Relaxed structures from a DFT study of the gas-phase protolysis BBr3 + CH3CH(CH3)OH → BBr2OCH(CH3)2 + HBr

They can include metastable forms and fragments. Learned potentials proposed many of the starting structures.

A free molecule (1 B, 2 Br, 3 C, 7 H and 1 O atoms, singlet), relaxed in ωB97X-D3(BJ):
14
pbc="F F F"
C -0.707 1.217 -0.476
H -0.521 1.217 -1.56
H -0.525 2.234 -0.096
H -1.763 0.961 -0.298
C 0.203 0.226 0.23
H 1.255 0.463 0.008
C -0.011 0.171 1.733
H 0.648 -0.58 2.193
H -1.055 -0.092 1.963
H 0.211 1.152 2.18
O -0.07 -1.102 -0.284
B 0.506 -1.658 -1.342
Br -0.041 -3.421 -1.858
Br 1.87 -0.789 -2.391

The reactants' complex (1 B, 3 Br, 3 C, 8 H and 1 O atoms, singlet), relaxed in ωB97X-D3(BJ):
16
pbc="F F F"
Br 0.552 0.86 2.956
B 0.918 -0.729 1.846
Br 0.481 -2.458 2.71
Br 2.754 -0.714 1.078
C 0.313 -0.198 -1.699
H -0.453 -0.918 -2.035
H 0.373 0.598 -2.456
H 1.292 -0.696 -1.644
C -0.06 0.413 -0.364
H 0.739 1.073 -0.001
C -1.403 1.113 -0.329
H -1.619 1.477 0.685
H -2.211 0.435 -0.647
H -1.382 1.973 -1.015
O -0.105 -0.674 0.655
H -0.189 -1.558 0.262
